DFT results

Crystal & Space group & Theory & Remark & Formation energy per atom [eV/atom] \\
\hline
Sb2Te5 & C2/m & MS-PBEl & doubtful: it includes the strain energy of another functional's geometry & 0.03 \\